DFT results

- HgNiPuO6 (C2/c): r²SCAN+U shifted to the HSE06 gap refractive index at 589 nm for light polarized at 44° to a 2.40, refractive index at 589 nm at 43° to the c axis 2.61, refractive index along the b axis at 589 nm 2.90
- Mo2O3(PO4)2 (P21/m): r²SCAN shifted to the HSE06 gap refractive index along the b axis at 589 nm 1.98, refractive index at 589 nm for light polarized at 14° to a 2.04, refractive index at 589 nm at 29° to the c axis 2.08
- PuClF2 (Cmcm): r²SCAN shifted to the HSE06 gap refractive index n along [100] at λ = 589 nm 1.77, refractive index along the b axis at 589 nm 1.88, refractive index for 589 nm light polarised parallel to the c-axis 1.71
- BaTi4(PO4)6 (R-3): r²SCAN shifted to the HSE06 gap ordinary refractive index at 589 nm 1.86, refractive index for 589 nm light polarised parallel to the c-axis 1.88